At the r2SCAN+rVV10 level, a single Mo adatom on Cu(111) under 1.5% of biaxial tension (remark: this method missed its lab check on metal adatoms) shows an energy change on adsorbing an isolated atom on the surface (negative if bound) of -2.532 eV.